DFT results

Task: estimate the LAK on r²SCAN geometries result for a Zn atom (neighbours O at 1.91, 1.95, 2.01 and 2.12 Å; nearest metal Ga at 3.06 Å; 6.27 Å from the defect) at an O vacancy (charge +1; the missing O was bonded to 2 Ga and 1 Zn; nearest metals Ga at 1.1 Å, Zn at 2.1 Å, Ga at 2.8 Å, Ga at 3.0 Å and Ga at 3.2 Å) in am-InGaZnO4 (remark: a learned potential made the glass; this form is never the stable one in HSE06).
Answer: local s spin magnetization inside the PAW sphere 0.002 electrons, p-orbital spin population in the atom's PAW sphere 0.002 electrons and on-site d spin population (PAW sphere) 0.001 electrons

Q: What does DFT-r2SCAN give for a Ga atom (neighbours O at 1.92, 1.96, 1.97, 2.09, 2.14 and 2.17 Å; nearest metal Ga at 3.08 Å; 4.97 Å from the defect) at interstitial H (charge 0; as a hydroxyl; nearest metals Ga at 2.4 Å, Ga at 2.6 Å, Ga at 2.6 Å, Ga at 3.2 Å and Ga at 3.2 Å) in am-Ga2O3 (remark: a learned potential made the glass; this form is never the stable one in HSE06)?
A: The local s spin magnetization inside the PAW sphere is 0.012 electrons, the p-orbital spin population in the atom's PAW sphere is 0.006 electrons and the on-site d spin population (PAW sphere) is 0.001 electrons.

Task: estimate the LAK on r²SCAN geometries result for a Ga atom (neighbours O at 1.86, 1.91 and 2.07 Å; nearest metal Zn at 3.17 Å; 1.57 Å from the defect) with the most spin in its sphere at an O vacancy (charge +1; the missing O was bonded to 2 Ga and 1 Zn; nearest metals Ga at 1.6 Å, Zn at 2.6 Å, Ga at 2.7 Å, Ga at 3.1 Å and Zn at 3.2 Å) in amorphous Ga-Zn oxide (Ga:Zn = 1:1) (remark: a learned potential made the glass; this form is never the stable one in HSE06).
Answer: local s spin magnetization inside the PAW sphere 0.217 electrons, p-orbital spin population in the atom's PAW sphere 0.116 electrons and on-site d spin population (PAW sphere) -0.002 electrons

Task: estimate the HSE06 on r²SCAN geometries result for a Ga atom (neighbours O at 1.82, 1.83, 1.88 and 1.92 Å; nearest metal Ga at 3.08 Å; 2.44 Å from the defect) at interstitial H (charge 0; as H on metal; nearest metals In at 2.3 Å, Ga at 2.3 Å, In at 2.4 Å, Ga at 2.4 Å and Ga at 2.9 Å) in amorphous InGaZnO_x (In/Ga/Zn molar ratio 2/2/1) (remark: a learned potential made the glass; this form is never the stable one in HSE06).
Answer: local s spin magnetization inside the PAW sphere -0.003 electrons, p-orbital spin population in the atom's PAW sphere -0.004 electrons and on-site d spin population (PAW sphere) -0.001 electrons

Q: What does LAK on r²SCAN geometries give for a Ga atom (neighbours O at 1.79, 1.80 and 1.89 Å; nearest metal Ga at 2.91 Å; 1.62 Å from the defect) at an O vacancy (charge +1; the missing O was bonded to 2 Ga and 1 Zn; nearest metals Ga at 1.6 Å, Ga at 1.9 Å, Zn at 2.1 Å, Zn at 3.8 Å and Ga at 3.8 Å) in amorphous InGaZnO_x (In/Ga/Zn molar ratio 1/3/2) (remark: a learned potential made the glass; this form is never the stable one in HSE06)?
A: The local s spin magnetization inside the PAW sphere is 0.031 electrons, the p-orbital spin population in the atom's PAW sphere is 0.056 electrons and the on-site d spin population (PAW sphere) is 0.016 electrons.

Q: What does DFT-r2SCAN give for an In atom (neighbours O at 2.04, 2.05, 2.11 and 2.14 Å; nearest metal Ga at 3.35 Å; 4.82 Å from the defect) at an O vacancy (charge +1; the missing O was bonded to 3 Ga; nearest metals Ga at 1.9 Å, Ga at 2.1 Å, Ga at 2.3 Å, Ga at 3.3 Å and In at 3.4 Å) in amorphous In-Ga mixed oxide with a molar In-to-Ga ratio of 1:1 (remark: a learned potential made the glass; the structure isn't a minimum in HSE06; it may ionize in a larger cell; this form is never the stable one in HSE06)?
A: The local s spin magnetization inside the PAW sphere is 0.005 electrons, the p-orbital spin population in the atom's PAW sphere is 0.002 electrons and the on-site d spin population (PAW sphere) is 0.001 electrons.